a mean-field microkinetic model on r²SCAN+rVV10//rev-vdW-DF2 (worse than guessing on published processes) run on Rh growth on Rh(211) by thermal ALD with alternating pulses of Rh(C2H4)2(acac) and N2H4, doses: 10 Pa for 2 s then 100 Pa for 10 s, with 5 s purges, acac: acetylacetonate (remark: this model missed its lab check; every site acts as a step edge in the model; the model has no sink for the precursor's carbon, so any that stays limits growth; the slab's lower magnetic state isn't used; no growth of Rh, with solid C favoured; that may be false, as this functional puts deposition too far uphill; not yet steady) finished: net growth per cycle (GPC) of Rh at 100 °C = 0.0055 atoms/nm²
a mean-field microkinetic model on rev-vdW-DF2 (worse than guessing on published processes) run on thermal atomic layer deposition of RhSi from Rh(CH2CHCH2)(CO)2 and then Si3H8 on the silicon-terminated RhSi(011) surface (MnP structure, b < a < c), doses: 10 Pa for 2 s then 100 Pa for 10 s, with 5 s purges (remark: this model missed its lab check; growth from the precursor alone may be false; the model has no sink for the precursor's carbon, so any that stays limits growth; self-limited growth, with solid SiC favoured) finished: net growth per cycle (GPC) of Rh at 200 °C = 2.4 atoms/nm², net growth per cycle (GPC) of Si at 200 °C = 3.2 atoms/nm²